Computed values

According to r2SCAN, orthorhombic Al20 P15 Si4 in #51 has a formation energy per atom of -0.50 eV/atom. At the r2SCAN level, monoclinic C12 Ge1 Si11 in #6 shows an atomic volume of 10.5 A^3/atom.